HSE06-D3(BJ)//r2SCAN+rVV10 predicts that the reaction O-H* + O-Ta(NtBu)(NEt2)2* → (O)2Ta(NtBu)(NEt2)* + HNEt2 (later ligand exchange; following O-H* + Ta(NtBu)(NEt2)3 → O-Ta(NtBu)(NEt2)2* + HNEt2; the grafted Ta is bonded to one O and two OH of the surface) on hydroxylated α-Al2O3(0001), with 15.3 bridging OH per nm² (1.37 nm² cell) (remark: r2SCAN+rVV10 missed its lab check on barriers) has an activation barrier from the start of the path of 0.14 eV and a transition-state energy relative to the adsorbed products of 0.03 eV.

r²SCAN gives a defect pair of interstitial K and C substituting for O in low quartz (silicon(IV) oxide) (M_tot = 1 μ_B at q = 0, M_tot = 0 μ_B at q = -1) a configuration coordinate displacement ΔQ for the 0/-1 transition of 1.59 amu^½ Å and a maximum displacement of any atom between the q = 0 and q = -1 geometries of 0.10 Å.

HSE06 predicts that a defect pair of S substituting for O and F substituting for O in monoclinic hafnium(IV) oxide (charge 0, spin 1/2, on the O site with 3 Hf at a mean 2.08 Å and the O site with 3 Hf at a mean 2.08 Å, about C1 symmetry, nucleus: O with 4 Hf at 2.12 to 2.28 Å, 2.14 Å from the atom with the most spin) (remark: this charge is never the stable one) has a ¹⁷O A-tensor eigenvalue of smallest magnitude of 5.75 MHz, a ¹⁷O HFC principal value A_ii (second largest in magnitude) of 8.38 MHz, a principal component of A(¹⁷O) with the largest absolute value of -14.0 MHz and a core correction A_1c to the ¹⁷O Fermi-contact hyperfine coupling of 3.45 MHz.

transition-state theory with Eckart tunneling on r2SCAN-D4//ωB97X-D3(BJ) predicts that the gas-phase reaction of AlH(CH3)2 with CH3CH(CH3)OH giving AlH(CH3CH(CH3)O)(CH3) and CH4 (remark: the same calculation in ωB97M-V missed its lab check on rates; overstated, as the saddle lies below the reactants) has a log10 of the high-pressure-limit rate constant (cm³ molecule⁻¹ s⁻¹) at 100 °C of -10.1, a log10 of the high-pressure-limit rate constant (cm³ molecule⁻¹ s⁻¹) at 200 °C of -11.1, a log10 of the high-pressure-limit rate constant (cm³ molecule⁻¹ s⁻¹) at 300 °C of -11.8 and a log10 of the high-pressure-limit rate constant (cm³ molecule⁻¹ s⁻¹) at 400 °C of -12.3.

LDA gives hafnium-doped wurtzite Al0.75Sc0.25N (6.25% of the cation sites) with 2.08% compensating cation vacancies (biaxially strained (-3%) (0001) film, single Al32Sc12Hf3N48 SQS, coherent polarization reversal through the layered hexagonal phase) (remark: not checked against measurements) an energy barrier for polarization reversal of 345.7 meV per formula unit, an energy difference between the reversed and initial states at fixed dopant positions of 8.7 meV per formula unit and a P_s = ΔP/2 along the c axis of 121.5 μC cm⁻².

r2SCAN + transition-state theory gives interstitial H in amorphous In-Ga-Zn oxide (In:Ga:Zn = 1:2:1) (171-atom sample no. 1) (remark: a learned potential made the glass; the activation energy is too high, to judge by measurements) a lg(D / cm² s⁻¹) at 100 °C for q = +1 of -18.5 and a lg(D / cm² s⁻¹) at 200 °C for q = +1 of -14.8.

HSE06 gives a defect pair of a vacancy on the Al sublattice and Y substituting for Al in wurtzite aluminium nitride (charge -2, spin 1/2, about Cs symmetry, nucleus: N with 3 Al at 1.81 to 2.06 Å and 1 Y at 2.17 Å, 2.91 Å from the atom with the most spin) a ¹⁴N isotropic hyperfine coupling constant of 6.46 MHz, a ¹⁴N dipolar HFCC A_dip (A∥ = A_iso + 2A_dip) of 2.47 MHz, a ¹⁴N quadrupole coupling constant e²qQ/h of -1.08 MHz, an asymmetry of the EFG tensor of 0.07, a net unpaired spin inside the atomic Voronoi polyhedron of 0.046 electrons and an integrated s spin density inside the atomic PAW sphere of 0.003 electrons.

r2SCAN ΔSCF predicts that a defect pair of Si substituting for Zr and Ge substituting for Zr in monoclinic zirconium(IV) oxide in P2_1/c, no. 14 (charge -2, atom: Si with 4 O at 1.62 to 1.69 Å, part of the defect) (remark: such values missed their lab check; the frozen core may make Si's shifts 10 to 20% too large) has a Si 2p core-level binding energy shift relative to substitutional Si on the Zr site in charge state 0 of -0.76 eV, an initial-state contribution to the Si 2p core-level shift relative to substitutional Si on the Zr site in charge state 0 of -0.74 eV and a core-hole screening contribution to the Si 2p binding-energy shift with respect to substitutional Si_Zr with charge 0 of -0.02 eV.